GeSiO$_{4}$ (C222$_{1}$) | HSE06@PBE | theoretical band gap E$_{g}$ 5.94 eV